Simulation summary

SG4 predicts that the (010) surface of CsPbAs (space group R3m) (15.3 Å film) has a valence band maximum below the vacuum level of 2.72 eV.